Task: estimate the DFT (PBE) result for ordered K<sub>0.5</sub>Li<sub>0.5</sub>TaO<sub>3</sub> [#146].
Answer: volume 13 Å³ per atom

Q: What does DFT-LDA give for In<sub>4</sub>N<sub>2</sub>PSb [#8] (-1% biaxial strain in the (001) plane)?
A: The density of states within about 0.2 eV of the Fermi level is 0.177 states/eV per atom, the energy relative to the unstrained cell is 1.010 meV/atom and the mean in-plane stress, positive in tension is -0.812 GPa.

Task: estimate the DFT (PBE) result for ordered RuGe<sub>0.25</sub>Si<sub>0.75</sub> [#146].
Answer: volume 14 Å³ per atom

Q: What does MACE-MPA-0 (machine-learned potential) give for Ta<sub>2</sub>S<sub>5</sub> [#59] (remark: doubtful: it relaxed to a cell whose proportions differ from the given one's by over 8%)?
A: The lowest optical phonon at the zone centre (negative if imaginary) is 12.20 cm⁻¹.